Computed values

formula	space group	case	functional	remark	result
Gd-substituted polar orthorhombic Hf₀.₅Zr₀.₅O₂ with Gd on 6.25% of cation sites and 1.56% of the O sites vacant to compensate it	-	(111) thin film, +1% epitaxial strain, one Hf₁₅Zr₁₅Gd₂O₆₃ SQS supercell, lowest unconstrained path found for ferroelectric switching of 32 f.u.	r2SCAN+rVV10	4f levels left out	transition-state volume per cation 34.12 Å3; theoretical bandgap energy (at the transition state) 4.18 eV
tetragonal Mo₂N (dimolybdenum nitride)	No. 141	vacancy-mediated migration of Cu, at a Mo lattice site with a paired Mo vacancy, rich limits bounded by the pure elements or by spontaneously forming vacancies, no competing compounds included	optB86b-vdW on r2SCAN geometries	the same calculation in r2SCAN missed its lab check; the host's order may not be its lowest; the perfect host can distort, which makes this less sure; may not be converged with the cell's size; diffusion in real samples may be far faster	Mo-rich activation energy for diffusion via equilibrium vacancies 3.16 eV; N-rich activation energy for diffusion via equilibrium vacancies 2.91 eV
a-InGaZnO₄ at a low density of 5.24 g/cm³	-	In atom (bonded to 5 O at 2.05 to 2.38 Å), quenched sample no. 8, free of defects	r²SCAN	such values missed their lab check, which had only other elements; a learned potential made the glass	¹¹⁵In quadrupole coupling C_Q (eQV_zz/h) 142 MHz; quadrupolar asymmetry parameter ηQ 0.35
gas-phase reaction LaCp3(NHMe2) → LaCp3 + HNMe2	-	-	PBE0-D3(BJ)	not checked against measurements	DH_298 (bond dissociation enthalpy) 78.9 kJ mol⁻¹; ΔS of reaction at T = 298 K and p = 1 bar 165 J/(mol K)
vapor-phase HCHO addition to MoO₂F₂ producing Mo(HCOO)(OH)F₂	-	-	CCSD(T)//ωB97X-D3(BJ)	not checked against measurements; its basis overbinds saddles with such heavy atoms, so the barrier is probably too low	singlet TS enthalpy at 298 K with respect to the isolated reactants (step 2 of 2) 179.3 kJ mol⁻¹
reaction CCHCCHO* + O* → CCHCCO* + OH* on the Ru(10-15) surface	-	-	r2SCAN+rVV10//rev-vdW-DF2	the same calculation in rev-vdW-DF2 missed its lab check; a much lower path may exist	E_act vs. separately adsorbed reactants 2.42 eV
silanol-terminated SiO₂(101) in the α-cristobalite structure, αOH = 4.9 OH/nm² (single silanols only)	-	reaction O-H* + O-Hf(NEtMe)3* → (O)2Hf(NEtMe)2* + HNEtMe (later ligand exchange; following O-H* + Hf(NEtMe)4 → O-Hf(NEtMe)3* + HNEtMe; the grafted Hf is bonded to one O and one OH of the surface), lateral cell area of 1.63 nm²	RPBE//r2SCAN+rVV10	not checked against measurements	ΔE_rxn (separated products) -1.20 eV; reaction energy to separated products at the most favorable site found -1.35 eV; reaction energy ΔE before by-product desorption, products adsorbed -0.29 eV; product desorption energy -0.91 eV
amorphous In-Ga-Zn-O (In:Ga:Zn = 5:1:3)	-	In atom (bonded to 5 O; to 6 O without the defect; 2.66 Å from the defect) at an O vacancy (charge 0; the missing O was bonded to 3 In and 1 Zn; nearest metals In at 1.7 Å, In at 1.8 Å, In at 2.7 Å, Zn at 2.7 Å and In at 3.6 Å)	r²SCAN	such values missed their lab check, which had only other elements; a learned potential made the glass; the sign means little, as η is near 1	¹¹⁵In quadrupole coupling C_Q (eQV_zz/h) -179 MHz; quadrupolar asymmetry parameter ηQ 0.92
gaseous OBr2	-	name: oxygen dibromide	ωB97X-D3(BJ)	-	ZPVE 0.093 eV
zinc-blende GaAs	F-43m	Sb on Ga's site, in the growth that favours it most, with chemical potentials relative to the elements of 0 eV for Sb and -0.9 eV for Ga	r2SCAN with HSE06 band edges	not checked against measurements	defect formation energy ΔHD,q (q = +2, EF = EV) 0.29 eV; defect formation energy ΔHD,q (q = +1, EF = EV) 0.95 eV; defect formation energy ΔHD,q (q = 0, EF = EV) 2.04 eV; defect formation energy ΔHD,q (q = -1, EF = EV) 3.81 eV; defect formation energy ΔHD,q (q = -2, EF = EV) 5.61 eV; defect formation enthalpy with the Fermi energy at midgap 1.63 eV
zinc-blende boron monophosphide	No. 216	Co_B, defect charge +1, spin magnetic moment 1 μB	r²SCAN	rough, as its spin state depends on the k-points	cobalt–phosphorus distance for the 4 closest phosphorus neighbors 2.10 angstrom; Co–P stretching force constant for the 4 nearest P neighbors 13.1 eV/Å²
amorphous In-Ga-Zn-O (In:Ga:Zn = 2:1:3)	-	O atom (bonded to 1 Ga and 3 Zn; 3.96 Å from the defect) at an O vacancy (charge +2; the missing O was bonded to 1 In and 2 Zn; nearest metals Zn at 2.2 Å, Zn at 2.3 Å, In at 2.4 Å, Zn at 3.1 Å and In at 3.1 Å)	LAK on r2SCAN geometries	such values missed their lab check; a learned potential made the glass	NQCC C_Q for ¹⁷O -3.65 MHz
out-diffusion of hydrogen at the (100) face of iridium	-	hydrogen coverage 1.7 nm⁻², from the most favorable site 2.15–4.3 Å beneath the surface to the most favorable one at most 2.15 Å beneath it, neglecting quantum tunneling	RPBE + harmonic transition-state theory on rescaled rev-vdW-DF2 geometries and vibrations	the real surface reconstructs, unlike this one	log10 of the rate coefficient in 1/s at 200 °C 6.8; log10 of the rate coefficient in 1/s at 300 °C 7.7; log10 of the rate coefficient in 1/s at 400 °C 8.4
NH₂/NH-terminated amorphous Si₃N₄ (4.3 NH₂/nm², 4.3 NH/nm²)	-	reaction N-H* + HfCl4 → N-HfCl3* + HCl at a full inhibitor layer of trichloro(propyl)silane (bound by Si(nPr)Cl3 + H* → SiC3H7Cl2* + HCl; 2.6 per nm²), less one molecule per cell,, supercell area 1.16 nm², p_gas = 10 Pa	transition-state theory on optB88-vdW//r2SCAN+rVV10	not checked against measurements; an unconfirmed saddle; its edge-sharing tetrahedra may be unusually reactive; one patch of a glass that a learned potential made; the slab has a lower form; with estimated vibrations	log10 of net reaction events per site per second at 150 °C, disregarding competing reactions -12.8; log10 of net reaction events per site per second at 250 °C, disregarding competing reactions -10.7; log10 of net reaction events per site per second at 350 °C, disregarding competing reactions -9.3
organosilicate glass (SiCOH) with CH3/Si = 2/3 (Si₂₇C₁₈O₄₅H₅₄ model)	-	one H2 molecule, closest guest–host pair H···H at 2.11 Å, in one cell's bottleneck centred 1.58 Å from the nearest atom of the glass without the guest	rev-vdW-DF2 on r2SCAN+rVV10 geometries	not checked against measurements; the glass is a bond-switching model	Ea for permeation (highest transition state on the easiest route through the glass vs. the free gas) 0.08 eV; Ea for diffusion (highest transition state on the easiest route through the glass vs. the most stable site) 0.20 eV
antipolar Pbca phase of Hf₀.₅Zr₀.₅O₂ with Sc and Ta substituted on 3.12% and 3.12% of the cation sites, respectively	-	fully relaxed Hf₁₅Zr₁₅ScTaO₆₄ supercell, one special quasi-random structure	r2SCAN+rVV10	not checked against measurements	energy difference from the polar Pca2_1 phase, E − E(Pca2_1) -16.7 meV per formula unit
wurtzite AlN (10-10) slab model (space group P63mc, 6 cation layers, no substrate)	-	biaxial strain ε = +2%, bare surfaces	r2SCAN+rVV10	not checked against measurements	ECoN in cation layer 1 from the surface (mean of both sides) 3.4; ECoN in cation layer 2 from the surface (mean of both sides) 4.0; ECoN in cation layer 3 from the surface (mean of both sides) 4.0
wurtzite CoO(0001) with 5.7 bridging OH per nm² (a model of native cobalt oxide)	-	reaction Ru(EtCp)2 → C14H17Ru* + H* (by C-H scission, and then H2O leaves to the gas, taking the surface's OH with it; Ru(EtCp)2 = bis(ethylcyclopentadienyl)ruthenium), supercell area 1.40 nm², p_gas = 10 Pa	transition-state theory on r2SCAN+rVV10	this method missed its lab check on sticking probabilities; an approximate top, which may be no true saddle; an upper limit; other bonds change too	log10 of net reaction events per site per second at 150 °C, disregarding competing reactions -4.5; log10 of net reaction events per site per second at 250 °C, disregarding competing reactions -3.1; log10 of net reaction events per site per second at 350 °C, disregarding competing reactions -2.1; log10 of net reaction events per site per second at 450 °C, disregarding competing reactions -1.4
the gas-phase reaction POCl3 → POCl2 + Cl	-	-	a collision-limit estimate on CCSD(T)//PBE0-D3(BJ)	not checked against measurements	log10 of the upper-bound first-order rate constant (s⁻¹) in the high-pressure limit at 200 °C -21.3; log10 of the upper-bound first-order rate constant (s⁻¹) in the high-pressure limit at 300 °C -14.5; log10 of the upper-bound first-order rate constant (s⁻¹) in the high-pressure limit at 400 °C -9.7
the gas-phase dissociative ionization e⁻ + SeO2Br → SeOBr⁺ + O + 2 e⁻	-	-	CCSD(T)//ωB97X-D3(BJ)	not checked against measurements	thermochemical threshold Eth(0 K) 11.74 eV
anatase TiO2 with 1 Ga for Ti and 1 Ta for Ti in 16 formula units	-	lowest arrangement found, stress-free, space group Pmm2	r2SCAN+rVV10	not checked against measurements	theoretical bandgap energy 2.60 eV
monoclinic hafnium(IV) oxide	No. 14	Nb_Hf, charge -1, spin 1, about C1 symmetry, nucleus: O with 2 Hf at 1.99 to 2.07 Å and 1 Nb at 2.13 Å, 2.13 Å from the atom with the most spin	r2SCAN on HSE06 geometries	-	e²qQ/h for ¹⁷O -1.31 MHz; net unpaired spin inside the atomic Voronoi polyhedron 0.074 electrons
gaseous GaMeI	-	name: iodo(methyl)gallium	ωB97M-V//ωB97X-D3(BJ)	-	Ga 4s AO contribution to the ionized MO (vertical ionization) 28 %; Ga 4p AO contribution to the ionized MO (vertical ionization) 26 %; I 5p AO contribution to the ionized MO (vertical ionization) 20 %; C 2p AO contribution to the ionized MO (vertical ionization) 14 %; residual weight of the vertically ionized orbital after projecting out the occupied free-atom shells 7 %; root-mean-square (RMS) radius of the orbital from which the electron is removed in vertical ionization 2.1 angstrom
gaseous IrOF	-	name: fluorooxoiridium	binary-encounter-Bethe (BEB) theory on Hartree-Fock orbitals with an ωB97M-V threshold	not checked against measurements; Hartree-Fock's electronic state may differ from DFT's	total EI cross section (12 eV) 0.140 Å²; total EI cross section (15 eV) 0.538 Å²; total EI cross section (20 eV) 1.68 Å²; total EI cross section (30 eV) 3.80 Å²; total EI cross section (50 eV) 5.81 Å²; total EI cross section (70 eV) 6.50 Å²
vacant O site near the boundary between non-crystalline HfO₂ and non-crystalline InGaZnO₄	-	5.6 Å into the amorphous HfO2 from interface 2, total charge +2, reaction: H in the O vacancy + H on a nearby anion → the vacancy + H2	HSE	one path at one site in one model; the H2 is bound to the site; an end point may not be fully relaxed; may include a change elsewhere in the stack; the path dips below its end; the reactants have a lower arrangement; not checked against measurements	reaction energy (negative = exothermic) -0.56 eV
cubic Pd₆Ca₅Ge₆	No. 229	relaxed using the r2SCAN functional	HSE	-	areal ballistic conductance for transport normal to the (001) plane 0.350 ×10¹⁵ S/m²; areal ballistic conductance for transport normal to the (110) plane 0.357 ×10¹⁵ S/m²; areal ballistic conductance for transport normal to the (111) plane 0.325 ×10¹⁵ S/m²
the reaction MoF6* → MoF5* + F* on Mo(110)	-	-	r2SCAN+rVV10//rev-vdW-DF2	this method puts whole depositions too far uphill; an adsorbed state has a lower form, perhaps behind a barrier	energy change of the surface reaction, each species adsorbed on its own -1.93 eV
tetragonal HfSiO₄ (hafnium(IV) silicate)	No. 141	Vac_O, charge 0, atom: O with 1 Si at 1.65 Å and 2 Hf at 2.12 to 2.22 Å, 2.4 Å from the defect	HSE06 ΔSCF on r2SCAN geometries	such values missed their lab check	ΔBE(O 1s) vs. defect-free bulk 0.21 eV
Si-terminated bare CoSi₂(111) surface (outermost trilayer Si-Co-Si)	-	N atom (in H7NSi3; bonded to 3 Si, and to Si of the surface) of reacted trisilylamine (split into H7NSi3 (on Co and Si), H (on Co) and H (on Co and Si)), 0.91 nm⁻² coverage	r2SCAN+rVV10	other products may be lower	d_min(N–Si) 1.78 angstrom; maximum bond distance r_max(N–Si) 1.86 angstrom; N–Si(surf) bond length 1.89 angstrom; Δz above the uppermost heavy atom of the adsorbate-free surface 1.9 angstrom
gaseous HfF2(NH2)	-	name: amidodifluorohafnium	ωB97M-V without VV10//ωB97X-D3(BJ)	-	magnitude of the dipole moment 2.32 D
zinc- and zirconium-codoped wurtzite AlN, with 8.33% and 8.33% of cation sites occupied, respectively	-	(0001) monodomain film, in-plane biaxial strain -1%, a single quasi-random Al₄₀Zn₄Zr₄N₄₈ configuration	r2SCAN+rVV10	not checked against measurements	e33 1.56 C/m2; e31 -0.72 C/m2; e15 -0.41 C/m2; effective thin-film piezoelectric coefficient e31,f -1.26 C/m2
monoclinic gallium sesquioxide	-	S_O, O site (CN = 3, incl. 2 Ga_oct), charge 0, direction-averaged	r2SCAN + T-matrix and Boltzmann transport	this method missed its lab check	lattice contribution to the thermal conductivity at 300 K with 1 × 10¹⁷ defects per cm³ 18.7 W/m·K; 300 K lattice thermal conductivity at a defect density of 1E18 cm-3 18.7 W/m·K; lattice thermal conductivity at 300 K for a defect concentration of 1 × 10¹⁹ cm⁻³ 18.6 W/m·K; κ_latt(300 K) at a defect concentration of 1×10²⁰ cm⁻³ 17.4 W/m·K; lattice thermal conductivity (LTC) with 1 × 10^21 defects/cm^3 at T = 300 K 12.6 W/m·K